Simulation summary

Ta2O5 with an amorphous structure, reaction Ta-O + H2S → Ta-SH + H-O of one molecule with one Ta-O bond, TS structure for a 1.9 Å scissile bond chosen as representative, where the attacked tantalum has 6 O ligands and the leaving oxygen binds 2 Ta at 141° to the bond by r²SCAN+rVV10 (remark: a learned potential made the glass; other bonds change too; the attacked bond doesn't fully break) => Bader charge of the attacked Ta 2.87 e, Bader charge of the leaving O -1.19 e, Bader charge of the molecule's S -0.41 e, Bader charge of the transferred H 0.37 e
amorphous Ga-Zn oxide (Ga:Zn = 5:1), O atom (bonded to 2 Ga and 1 Zn; 3.18 Å from the defect) at an O vacancy (charge 0; the missing O was bonded to 2 Ga and 1 Zn; nearest metals Zn at 1.6 Å, Ga at 1.7 Å, Ga at 1.7 Å, Ga at 3.2 Å and Ga at 3.7 Å) by DFT (r2SCAN) (remark: such values missed their lab check; a learned potential made the glass) => quadrupole coupling C_Q of ¹⁷O 5.90 MHz, field-gradient asymmetry η 0.68
anatase TiO2 with 4 V for Ti and 1 Ti vacancy in 12 formula units, lowest arrangement found, stress-free, space group P1, the ideal anatase cell's axes a ≤ b, single domain at 0 K and fixed strain by DFT (LDA) (remark: the same calculation in r2SCAN+rVV10 missed its lab check; the cell is polar, so this may be a frozen ferroelectric's response) => lowest principal static permittivity 24.1, middle principal static permittivity 43.1, highest principal static permittivity 60.6
RuSi (ruthenium monosilicide) in No. 221, Os substitutional on Ru (Os_Ru), rich limits from the elemental reference phases or the onset of spontaneous vacancy formation, neglecting secondary compound phases by RPBE on r²SCAN geometries (remark: not checked against measurements) => solution energy (Ru-rich, Os from bulk Os) -0.13 eV, solution energy (Si-rich, Os from bulk Os) -0.60 eV
α-aluminum(III) oxide, complex of a C substitutional on Al and a Ge substitutional on Al (C_Al–Ge_Al), charge -1, spin 1/2, about C3 symmetry, nucleus: O with 4 Al at 1.84 to 1.98 Å, 4.13 Å from the atom with the most spin, mean of 3 alike by hybrid DFT (HSE06) (remark: this charge is never the stable one) => principal ¹⁷O hyperfine value (smallest in size) -3.58 MHz, principal ¹⁷O hyperfine value (middle in size) -3.62 MHz, principal ¹⁷O hyperfine value (largest in size) -5.66 MHz, core-polarization part of the isotropic ¹⁷O hyperfine coupling 0.38 MHz
SiH3SiH2 adsorbed on Si-terminated Mo3Si(110) precovered with 3.7 PF3 per nm², 1.35 nm² cell by rev-vdW-DF2 (remark: this method missed its lab check on clean surfaces; the layer rearranges into a higher form than its reference, and a lower one may exist) => formation energy (against SiH4(g) and H2(g)) -1.20 eV
adsorbed Al monomer on compressively strained Mo(110) (3%, biaxial) by DFT (PBEsol) (remark: not checked against measurements) => hopping diffusion barrier in the easiest direction 0.458 eV
amorphous Al2O3 sandwiched between TiN(001) electrodes with 5.2 additional O atoms/nm², O atom (bonded to 3 Al at 1.73 to 1.90 Å; 2.8 Å from the defect's centre; 3.5 Å into the amorphous Al2O3 from the electrode's outer plane) at interstitial O (1.7 Å into the amorphous Al2O3 from the electrode's outer plane) in a stack by DFT (r2SCAN) (remark: one small model of the interface; the stack has a lower, rebuilt form; includes a wider rearrangement of the stack; atoms move off their sites) => Bader charge of O (ground state) -1.71 e, gain of electrons on the atom with a core hole (in the bands within about 1 eV of the Fermi level) 0.00
clean m-ZrO2(-111), Si atom (bonded to 2 H and 2 Cl, and to O of the surface) of intact adsorbed SiH2Cl2, surface concentration Γ = 0.75 nm⁻² by r²SCAN ΔSCF on r²SCAN+rVV10 geometries (remark: its lab check passed, but had no case like this; at best metastable, as a reacted form is lower) => core-level Si 2p3/2 binding energy (from the vacuum level of the adsorbate-free surface, calibrated to one measured line) 106.94 eV
Ru24W36N40 as a non-crystalline solid, melt-quench model by DFT (PBEsol) (remark: a learned potential made the glass) => typical distance from Ru to the nearest Ru 2.66 Å, typical distance from Ru to the nearest W 2.58 Å, typical distance from Ru to the nearest N 2.02 Å, typical distance from W to the nearest W 2.81 Å, typical distance from W to the nearest N 1.99 Å, typical distance from N to the nearest N 2.64 Å
aqueous conversion of [Fe(NO3)2(H2O)3] (pentagonal bipyramidal, quintet, ligand bound by 4 O) to [Fe(NO3)2(H2O)2] (octahedral, quintet, ligand bound by 4 O), balanced by liquid water; ligand, in any protonation state: nitrate by LC-ωPBE-D3(BJ)/SMD//B3LYP-D4 with no outer waters (remark: not checked against measurements) => standard Gibbs energy change at 25 °C 14.3 kJ/mol
gaseous GaCl(NMe2), name: chloro(dimethylamido)gallium by CCSD(T)//ωB97X-D3(BJ) (remark: not checked against measurements; the ion is at best metastable) => adiabatic ionization energy 7.22 eV